Calculated properties

Task: estimate the r2SCAN0 result for an atomically thin sheet of CdCl2-type NiCl2 (layer count 2).
Answer: IP 8.96 eV

Task: estimate the DFT (PBE) result for Zr substituting for Hf in a sheet of HfNCl (1 in 8).
Answer: IP 6.72 eV

Task: estimate the DFT (PBEsol) result for the (010) surface plane of Ta2O5 (Cmmm, no. 65) (6.5 Å thick film).
Answer: IP 5.65 eV

Task: estimate the DFT-LDA result for a slab model of the (11-20) surface of GeTe (thickness ≈ 13 Å, Pb substituted for the outermost Ge).
Answer: IP 4.37 eV

Q: What does DFT-LDA give for a slab model of the (010) surface of LaYO3 (slab thickness of about 8 Å, indexed in the ordered cell, La atoms nearest the surface replaced with Sc)?
A: The IP is 5.22 eV.

Q: What does DFT (PBEsol) give for the (100) surface plane of BaBiO2Br (I4mm, no. 107) (8.1 Å thick film)?
A: The IP is 4.92 eV.

Task: estimate the DFT (PBE) result for the neutral S vacancy (next to 2 Sn and 1 Zr) in a sheet of ZrSn2S6 (27-site supercell) (remark: doubtful).
Answer: IP 6.04 eV

Task: estimate the PBEsol+U result for the (100) surface plane of NaLaTi2O6 (I-42m, no. 121) (8.2 Å thick film).
Answer: IP 6.08 eV